DFT results

Calculations on SrZnF₄ (strontium zinc fluoride) (space group C2/c, #15) with DFT-HSE06 yield a calculated widest gap in the density of states around EF of 7.557 eV and a calculated electronic gap between occupied and empty levels of 7.557 eV.
Calculations on neutral v_Zn (site 2 of 4) in Zn₆S₅Te (space group R3, #146) (supercell of 24 atoms) with DFT-r2SCAN (remark: doubtful: a missing or small moment may come from starting with too little spin, or none) yield a calculated widest gap in the density of states around EF of 2.167 eV.
With revM11, we obtain for Sn₂GeSi₁₁ (space group Cm, #8) a calculated widest gap in the density of states around EF of 4.679 eV and a calculated electronic gap between occupied and empty levels of 4.679 eV.
With DFT-HSE06, we obtain for Cr_Sn in ilmenite cadmium metastannate (space group R3̄, #148) (site fraction 1/8) (remark: doubtful) a calculated widest gap in the density of states around EF of 2.406 eV. Measurements on undoped CdSnO3 (ilmenite, R-3) find a band gap of 3.07 eV.
Calculations on C_P in InAlPAs (space group P4̄m2, #115) (site fraction 1/8) with PBEsol+D3(BJ) yield a calculated widest gap in the density of states around EF of 0.975 eV and a calculated electronic gap between occupied and empty levels of 0.000 eV.
Calculations on In substituting for Cu in CuPN2 (space group I-42d) (1 in 8) with r2SCANh yield a calculated widest gap in the density of states around EF of 1.256 eV and a calculated electronic gap between occupied and empty levels of 0.681 eV.
Calculations on Ca_K (site 3 of 3) in K-Na-Zn-Sn compound K₃NaZn₂Sn₂ (space group Pm, #6) (site fraction 1/12) with DFT-HSE06 yield a calculated widest gap in the density of states around EF of 0.375 eV and a calculated electronic gap between occupied and empty levels of 0.000 eV.
With HISS, we obtain for Ca_Cd in rock salt cadmium monosulfide (space group Fm3̄m, #225) (site fraction 1/16) a calculated widest gap in the density of states around EF of 1.655 eV and a calculated electronic gap between occupied and empty levels of 1.655 eV. Measurements on undoped CdS (greenockite, P63mc) find a band gap of 2.4 eV.
Calculations on baddeleyite-type titanium(IV) oxide (space group P2₁/c, #14) with DFT-r2SCAN yield a calculated widest gap in the density of states around EF of 2.680 eV and a calculated electronic gap between occupied and empty levels of 2.680 eV. Measurements on TiO2 (phase not stated) find a band gap of 3.03 eV (0 K, direct).
With WC, we obtain for S_N (site 2 of 6) in In₂AlN₃ (indium aluminum nitride) (space group P3m1, #156) (site fraction 1/18) a calculated widest gap in the density of states around EF of 0.221 eV and a calculated electronic gap between occupied and empty levels of 0.000 eV.
Calculations on Sb_Ge in ordered Ge₀.₁₂₅Si₀.₈₇₅ (space group P4̄m2, #115) (site fraction 1/4) with DFT-HSE06 yield a calculated widest gap in the density of states around EF of 0.910 eV and a calculated electronic gap between occupied and empty levels of 0.000 eV.
With DFT-r2SCAN, we obtain for Ag₃AsSe₄ (space group Pmn2₁, #31) a calculated widest gap in the density of states around EF of 0.659 eV and a calculated electronic gap between occupied and empty levels of 0.343 eV.